cubic C (Fd-3m, cubic), interstitial carbon atom at a 90° Shockley partial dislocation, Burgers vector 1/6⟨112⟩, line along ⟨110⟩, glide plane (111), core structure: glide set, with the double-period reconstruction, one defect per 10.1 Å of line by HSE06 on r2SCAN geometries (remark: the same calculation in r2SCAN missed its lab check in Si) → binding energy to the dislocation (positive if they attract, Fermi level 0.01 eV above the valence band) 7.54 eV, binding energy to the dislocation (positive if they attract, Fermi level 4.81 eV above the valence band) 8.49 eV
cubic GaAs (F-43m, cubic), Ga-site Mn at a perfect 60° dislocation with Ga core, Burgers vector 1/2⟨110⟩, line along ⟨110⟩, glide plane (111), core structure: glide set, with a 5/7 ring and a single period, one defect per 16.0 Å of line by HSE06 on r2SCAN geometries (remark: the same calculation in r2SCAN missed its lab check in Si) → binding energy to the dislocation (positive if they attract, charge 0) 0.63 eV
cubic SiC (F-43m, cubic), As_Si at the Si core of the 90° Shockley partial dislocation, Burgers vector 1/6⟨112⟩, line along ⟨110⟩, glide plane (111), core structure: glide set, with the double-period reconstruction, one defect per 12.3 Å of line by r²SCAN (remark: this method missed its lab check in Si) → binding energy to the dislocation (positive if they attract, charge +1) 0.91 eV
cubic InP (F-43m, cubic), P-site S at a perfect (undissociated) screw dislocation, Burgers vector 1/2⟨110⟩, line along ⟨110⟩, core structure: glide set, reconstructed with a double period, one defect per 16.7 Å of line by dielectric-dependent r2SCAN hybrid on r2SCAN geometries (remark: the same calculation in r2SCAN missed its lab check in Si; the core shifts or is rebuilt, so it depends on the defects' spacing) → binding energy to the dislocation (positive if they attract, charge +1) 0.43 eV
cubic Si (Fd-3m, cubic), interstitial tungsten atom at a 90° Shockley partial dislocation, Burgers vector 1/6⟨112⟩, line along ⟨110⟩, glide plane (111), core structure: glide set, with the single-period reconstruction, one defect per 15.4 Å of line by dielectric-dependent r2SCAN hybrid on r2SCAN geometries (remark: the same calculation in r2SCAN missed its lab check) → binding energy to the dislocation (positive if they attract, charge 0) 0.81 eV
hexagonal GaN (P6_3mc, hexagonal), Na substituting for Ga at an a-type threading edge dislocation (TED), Burgers vector 1/3⟨11-20⟩, line along [0001], glide plane (1-100), core structure: 8 ring, one defect per 10.4 Å of line by HSE06 on r2SCAN geometries (remark: the same calculation in r2SCAN missed its lab check in Si; the clean core has a lower form, which was corrected for; the core shifts or is rebuilt, so it depends on the defects' spacing) → binding energy to the dislocation (positive if they attract, Fermi level at mid-gap, charge -1 at the core and -2 in the bulk) 2.67 eV, binding energy to the dislocation (positive if they attract, charge 0) 3.43 eV, binding energy to the dislocation (positive if they attract, charge -1) 3.20 eV, binding energy to the dislocation (positive if they attract, charge -2) 2.29 eV
AlN (P63mc), Cd on Al's site at the threading screw (c-type) dislocation, Burgers vector [0001], line along [0001], lowest core structure found, one defect per 10.0 Å of line by r²SCAN (remark: this method missed its lab check in Si) → binding energy to the dislocation (positive if they attract, Fermi level 1.18 eV above the valence band) 3.28 eV, binding energy to the dislocation (positive if they attract, Fermi level 3.33 eV above the valence band) 2.84 eV
GaP (F-43m), interstitial Ni at the Ga core of the 90° Shockley partial, Burgers vector 1/6⟨112⟩, line along ⟨110⟩, glide plane (111), core structure: glide set, with the double-period reconstruction, one defect per 15.4 Å of line by r²SCAN (remark: this method missed its lab check in Si; includes the potential of a charged line, which depends on the cell) → binding energy to the dislocation (positive if they attract, Fermi level 0.45 eV above the valence band) 1.38 eV, binding energy to the dislocation (positive if they attract, Fermi level 1.27 eV above the valence band) 0.58 eV
Ge (Fd-3m), Ge vacancy at the 90° Shockley partial, Burgers vector 1/6⟨112⟩, line along ⟨110⟩, glide plane (111), core structure: glide set, with the single-period reconstruction, one defect per 16.1 Å of line by r²SCAN (remark: this method missed its lab check in Si; may include the metastable core's own relaxation) → binding energy to the dislocation (positive if they attract, Fermi level at mid-gap, charge -1 at the core and -2 in the bulk) 1.93 eV, binding energy to the dislocation (positive if they attract, charge 0) 1.95 eV, binding energy to the dislocation (positive if they attract, charge -1) 1.90 eV
cubic AlAs (F-43m, cubic), O_As substitutional defect at a 90° Shockley partial with Al core, Burgers vector 1/6⟨112⟩, line along ⟨110⟩, glide plane (111), core structure: glide set, with the double-period reconstruction, one defect per 16.1 Å of line by HSE06 on r2SCAN geometries (remark: the same calculation in r2SCAN missed its lab check in Si; includes the potential of a charged line, which depends on the cell) → binding energy to the dislocation (positive if they attract, charge +1) 1.49 eV